First-principles data

At the r²SCAN level, Ba₅PdSn₄ (space group P1̄, no. 2) shows a formation energy per atom of -0.76 eV atom⁻¹.